Simulation summary

1. lithium tantalum oxide (Li₇TaO₆) [R3], In(Li) center (site 1 of 3), on 1 of 14 sublattice sites: MGGAC calculated largest E_g near the Fermi energy 2.486 eV, calculated electronic gap between occupied and empty levels 2.195 eV
2. Mg2LaPd2 [I4/mmm], (100) surface, 4.1 Å film: r2SCAN average DOS within approximately ±0.2 eV of the Fermi level 0.454 states/eV per atom
3. LaIr₂Al₂ intermetallic, (100)-oriented film, approximately 8 Å thick, indexed in the ordered unit cell, with Ga on the outermost Al sites: PBEsol work function 4.02 eV
4. La₈Ge₅Sb [I-4], neutral V(Ge) center (site 2 of 2), calculated in a cell of 28 atoms: HSE06 average DOS within approximately ±0.4 eV of the Fermi level 0.668 states/eV per atom
5. tin germanide (SnGe₂) [C2/m], (100) face, film thickness: 9.0 Å, termination: H: PBEsol CBM depth below vacuum 4.14 eV
6. CuAgGaAlTe₄ [C2]: evGW0@r2SCAN calculated VBM–CBM gap 0.93 eV
7. Sr₃In₄Ga₂ intermetallic [C2/m], (010) face, film 7.3 angstroms in thickness: optB88-vdW average DOS within approximately ±0.2 eV of the Fermi level 0.706 states/eV per atom
8. FeNi₆ intermetallic [R-3], (10-11) face, film 4.1 angstroms in thickness: HLE17 average DOS within approximately ±0.2 eV of the Fermi level 1.110 states/eV per atom, largest atomic spin magnetic moment 3.117 μ_B
9. La₃Cu₂Zn₇ intermetallic [C2/m], (100) face, film 8.8 angstroms in thickness: LDA work function 3.36 eV
10. Mg₂Sc₂Cu intermetallic [I4/mmm], (110) face, film 9.2 angstroms in thickness: r2SCAN work function 3.57 eV
11. MoSSe [Pmma], neutral Se vacancy, 24-atom cell: TASK calculated electronic gap between occupied and empty levels 0.156 eV
12. Ta₅Mo₄Co intermetallic, (110)-oriented film, ca. 9 Å thick, outermost cobalt exchanged for nickel: PBEsol mean NN distance 2.653 Å, geometric thickness (center to center of the outermost atoms) 6.760 Å, shortest interatomic distance between a substituted site and the remainder of the film 2.521 Å
13. ordered RuGe₀.₁₂₅Si₀.₈₇₅ [P4/mmm], neutral V(Si) center (site 1 of 5), relative to the pure elements, supercell of 32 atoms: HSE06 (remark: doubtful: it includes the strain energy of another functional's geometry) defect formation enthalpy ΔH_f 1.69 eV
14. indium gold zirconium telluride (InAuZrTe₃), (010)-oriented film, approximately 8 Å thick, indexed in the ordered unit cell, with Ag on the outermost In sites: HSE06 calculated VBM–CBM gap 0.00 eV
15. K₄H₃F (100) surface [I4/mmm], film 5.5 angstroms in thickness: PBEsol CBM depth below vacuum 0.64 eV
16. copper chromium gallium oxide (Cu₂CrGaO₄) [C2/m], Ni(Cu) center, on 1 of 8 sublattice sites: PBEsol energy of substitution 0.67 eV